Calculated properties

According to vdW-DF2, CH3F precursor or reactant on an unpassivated cubic TaN (100) surface, distorted (molecular adsorbate, areal density 0.65 nm⁻²) (remark: the thin slab distorts; the surface is metastable, as it has a lower form; at best metastable, as a reacted form is lower in r2SCAN+rVV10) has a shortest bond from adsorbate F to surface Ta of 2.39 Å.